SevenNet-l3i5 (machine-learned potential) gives La3Zn (space group Pm-3m) a volume of 30.7 Å³ per atom.
SevenNet-0 (machine-learned potential) gives Nb2RuIrO8 (space group Cmmm) a bulk modulus of 210 GPa.